According to r²SCAN, Na_i in TaAlO4 (C2/m) has a volume occupied by a single inserted Na atom of 2.4 Å^3 and a net cell magnetic moment change ΔM for one added Na atom of 0.00 μ_B. According to r²SCAN, Na_i in orthorhombic Mo3In2O12 has a volume occupied by a single inserted Na atom of -41.7 Å^3 and a net cell magnetic moment change ΔM for one added Na atom of 1 μ_B. At the r²SCAN+U level, Na_i in Ni12La18O41 (Cm) shows a volume occupied by a single inserted Na atom of 16.9 Å^3 and a net cell magnetic moment change ΔM for one added Na atom of 0.00 μ_B. At the r²SCAN level, Na_i in orthorhombic ZrPbO3 shows a volume occupied by a single inserted Na atom of 30.9 Å^3 and a net cell magnetic moment change ΔM for one added Na atom of 0.00 μ_B. At the r²SCAN level, interstitial Na in Lu2Ru2O7 (Fd-3m) shows a volume occupied by a single inserted Na atom of 10.8 Å^3 and a net cell magnetic moment change ΔM for one added Na atom of 0.08 μ_B.